Computed values

According to DFT-PBEsol, the band of the bend of OH bonded to two Al (2 modes per cell) at the reacting site before the step O-H* + O-Hf(OH)3* → (O)2Hf(OH)2* + H2O (earlier: HfCl4 binds at O-H and loses Cl as HCl, then H2O replaces the grafted group's Cl with OH, releasing HCl (three times)) on hydroxylated α-Al2O3(0001) surface with 15.3 bridging OH groups per nm² (A_cell = 1.4 nm²) (remark: not checked against measurements; rough, from few k-points) has an integrated IR absorption intensity per cell, summed over both in-plane polarisations of 560 km/mol. At the r2SCAN+rVV10 level, antipolar orthorhombic (Pbca) ZrO2 with La on 6.25% of the cation sites and Nb on 6.25% of the cation sites (clamped to the polar phase's (001) plane at -2% biaxial strain, in its own lowest orientation, one quasi-random Zr28La2Nb2O64 cell) (remark: not checked against measurements) shows a calculated VBM–CBM gap (counting any defect levels) of 3.5 eV. At the G0W0@ωB97X-D3(BJ)//ωB97X-D3(BJ) level, gaseous Ir(C5Me5) (name: (pentamethylcyclopentadienyl)iridium) (remark: not checked against measurements; a ground state's spin is unsure) shows a binding energy of occupied level 19 counted down from the HOMO, degenerate levels counted once of 15.2 eV, a binding energy of occupied level 20 counted down from the HOMO, degenerate levels counted once of 15.6 eV, a binding energy of occupied level 21 counted down from the HOMO, degenerate levels counted once of 17.0 eV, a binding energy of occupied level 22 counted down from the HOMO, degenerate levels counted once of 20.2 eV, a binding energy of occupied level 23 counted down from the HOMO, degenerate levels counted once of 22.9 eV and a binding energy of occupied level 24 counted down from the HOMO, degenerate levels counted once of 23.0 eV. At the HISS level, an O vacancy with 2 N in place of 2 O beside it near the interface of Al2O3 on GaN(0001) (0.8 Å into the amorphous Al2O3 from interface 1, the Ga face, (0001), of GaN against Al2O3) (remark: one site in one model; a metastable level in HSE06; its depth differs with its charge; the same calculation in HSE06 missed its lab check) shows a (-1/-2) charge transition level above the VBM of GaN of 3.08 eV. According to ωB97X-D3(BJ), the transition state of the gas-phase protolysis WH2Cp2 + CH3CH(CH3)OH → WH(CH3CH(CH3)O)Cp2 + H2 (singlet pathway) has a d(W–H) of the breaking bond of 2.38 angstrom, a Mayer bond index of the breaking W···H bond of 0.37, a d(H–O) of the breaking bond of 1.27 angstrom, a Mayer bond index of the breaking H···O bond of 0.32, an incipient W–O bond distance of 2.60 angstrom and a Mayer bond order of the forming W-O bond of 0.31. According to transition-state theory with Eckart tunneling on PW6B95-D3(BJ)//ωB97X-D3(BJ), the gas-phase oxidative addition CuCp + SiH2Cl2 → CuH(SiHCl2)Cp (remark: the same calculation in ωB97M-V missed its lab check on rates; part of the path wasn't followed, so the barrier may be higher; needs a change of spin, so may be far slower; may be far slower at low pressure; a path in another spin may be far faster) has a log10 of the triplet-channel high-pressure limiting rate coefficient in cm³ molecule⁻¹ s⁻¹ at 100 °C of -35.2, a log10 of the triplet-channel high-pressure limiting rate coefficient in cm³ molecule⁻¹ s⁻¹ at 200 °C of -30.5, a log10 of the triplet-channel high-pressure limiting rate coefficient in cm³ molecule⁻¹ s⁻¹ at 300 °C of -27.4 and a log10 of the triplet-channel high-pressure limiting rate coefficient in cm³ molecule⁻¹ s⁻¹ at 400 °C of -25.2. According to ωB97X-D3(BJ), the gas-phase silylation reaction TaI5 + SiHCl3 → Ta(SiCl3)I4 + HI has a first reactant's reacting Ta–I bond length of 2.61 angstrom, a Mayer bond order of the reacting Ta-I bond in the first reactant of 1.26, a Hirshfeld partial charge on the Ta atom of the first reactant of 0.34 e, a d(H–Si) of the reacting bond in the second reactant of 1.47 angstrom and a H–Si Mayer bond order in the second reactant (reacting bond) of 0.94. At the DFT-PBEsol level, an ordered substitutional alloy with N occupying 1/8 of the P sites in InP (indium(III) phosphide) (F-43m) (neutral In8P7N supercell, space group F-43m, (111)[11-2] shear, all other stress components relaxed) shows a Cauchy shear stress at 1.4% shear strain of 0.34 GPa, a Cauchy shear stress at 3.5% shear strain of 0.80 GPa, a Cauchy shear stress at 7% shear strain of 1.51 GPa, a Cauchy shear stress at 10.5% shear strain of 2.10 GPa, a Cauchy shear stress at 14% shear strain of 2.59 GPa and a Cauchy shear stress at 17.5% shear strain of 2.96 GPa.